Calculated properties

CuPd$_{4}$Ca$_{2}$As$_{3}$ in P$\bar{4}$m2, neutral antisite Ca on the Pd sublattice (site 2 of 3), 30-atom cell, from the pure elements | DFT-PBEsol | defect formation energy: -0.4 eV
MgIrZn in C2/m, neutral Mg-on-Zn antisite, 36-atom cell, from the pure elements | r²SCAN+SOC (remark: doubtful: it includes the strain energy of another functional's geometry) | defect formation energy: 0.5 eV
HCuOF in P2$_{1}$/c, neutral vacant F site, 32-atom cell, from the pure elements | DFT-PBEsol | defect formation energy: 3.1 eV
Hg$_{4}$CdSe$_{3}$Te$_{2}$ in Cm, neutral antisite Te on the Se sublattice (site 2 of 3), 30-atom cell, from the pure elements | hybrid DFT (HSE06) (remark: doubtful: it includes the strain energy of another functional's geometry) | defect formation energy: 0.1 eV
Ni3CuAl4 in Pmmm, neutral Ni-on-Cu antisite, 32-atom cell, from the pure elements | DFT (r2SCAN) | defect formation energy: -0.9 eV
Ga$_{2}$InScN$_{4}$ in C2/m, neutral vacant N site (next to 3 Ga, 1 In and 2 Sc), 32-atom cell, from the pure elements | hybrid DFT (HSE06) (remark: doubtful: it includes the strain energy of another functional's geometry) | defect formation energy: 3.1 eV
TiScBa$_{2}$O$_{6}$ in Fm$\bar{3}$m, neutral vacant O site, 30-atom cell, from the pure elements | hybrid DFT (HSE06) (remark: doubtful: it includes the strain energy of another functional's geometry) | defect formation energy: -1.2 eV
Ga$_{2}$Zr$_{5}$Sb in Fmmm, neutral antisite Ga on the Zr sublattice (11-fold site), 32-atom cell, from the pure elements | r²SCAN+SOC (remark: doubtful: it includes the strain energy of another functional's geometry) | defect formation energy: 1.1 eV
Pd$_{2}$La$_{2}$Ca in P4/mbm, neutral Ca interstitial, 30-atom cell, from the pure elements | hybrid DFT (HSE06) (remark: doubtful: it includes the strain energy of another functional's geometry) | defect formation energy: 2.7 eV
Sc3ZrGa12 in P4/mmm, neutral Ga vacancy (site 2 of 5), 32-atom cell, from the pure elements | SOGGA (remark: doubtful: it includes the strain energy of another functional's geometry) | defect formation energy: 1.1 eV
Mo$_{3}$S$_{3}$SeTe$_{2}$ in Cm, neutral antisite Te on the S sublattice (site 2 of 2), 36-atom cell, from the pure elements | DFT (LDA) (remark: doubtful: it includes the strain energy of another functional's geometry) | defect formation energy: 1.6 eV
In$_{7}$PAs$_{4}$Sb$_{2}$ in R3m, neutral antisite In on the As sublattice (site 4 of 4), 42-atom cell, from the pure elements | DFT-PBEsol (remark: doubtful: it relaxed to a cell whose proportions differ from the given one's by over 8%) | defect formation energy: 2.0 eV
Au$_{2}$CaSr$_{2}$ in P4/mbm, neutral vacant Au site, 40-atom cell, from the pure elements | hybrid DFT (HSE06) (remark: doubtful: it includes the strain energy of another functional's geometry) | defect formation energy: 1.6 eV
Y2NiAl4Si2 in I4/mmm, neutral Y vacancy, 36-atom cell, from the pure elements | optB86b-vdW (remark: doubtful: it includes the strain energy of another functional's geometry) | defect formation energy: 3.1 eV
Ni2SnSb in P-6m2, neutral Sn vacancy, 32-atom cell, from the pure elements | mBEEF (remark: doubtful: it includes the strain energy of another functional's geometry) | defect formation energy: 2.8 eV
PdCa$_{3}$Ge$_{3}$ in Cmcm, neutral C interstitial, 28-atom cell, from the pure elements | MACE-MPA-0 (machine-learned potential) | defect formation energy: 1.9 eV
SnPb$_{3}$SSe$_{3}$ in R3m, neutral vacant Pb site (site 2 of 3), 32-atom cell, from the pure elements | DFT-PBEsol | defect formation energy: 1.7 eV
Nb$_{2}$Ti$_{2}$C$_{3}$ in P$\bar{1}$, neutral antisite Ti on the Nb sublattice, 28-atom cell, from the pure elements | SOGGA11 (remark: doubtful: it includes the strain energy of another functional's geometry) | defect formation energy: -0.3 eV
BaSr3Zr4O12 in Pm, neutral Sr vacancy (site 1 of 3), 40-atom cell, from the pure elements | DFT (LDA) (remark: doubtful: it includes the strain energy of another functional's geometry) | defect formation energy: 9.5 eV
Cu$_{6}$Pd$_{6}$La in C2/m, neutral vacant Pd site (site 2 of 3), 26-atom cell, from the pure elements | BEEF-vdW (remark: doubtful: it includes the strain energy of another functional's geometry) | defect formation energy: 1.2 eV
ordered Ta$_{0.8}$Nb$_{0.2}$ in I4/m, neutral vacant Ta site, 25-atom cell, Nb-rich | TM (remark: doubtful: it includes the strain energy of another functional's geometry) | defect formation energy: 3.6 eV
Hf$_{4}$GeC$_{2}$S in P$\bar{6}$m2, neutral C interstitial, 32-atom cell, from the pure elements | DFT-PBEsol | defect formation energy: 1.2 eV
SnCs$_{2}$Br$_{4}$I$_{2}$ in I4/mmm, neutral vacant Br site, 36-atom cell, from the pure elements | hybrid DFT (HSE06) (remark: doubtful: it includes the strain energy of another functional's geometry) | defect formation energy: 1.6 eV
ordered Sn$_{0.4375}$Ge$_{0.5625}$ in Cm, neutral vacant Sn site (site 4 of 7), 48-atom cell, Sn-rich | hybrid DFT (HSE06) (remark: doubtful: it includes the strain energy of another functional's geometry) | defect formation energy: 2.8 eV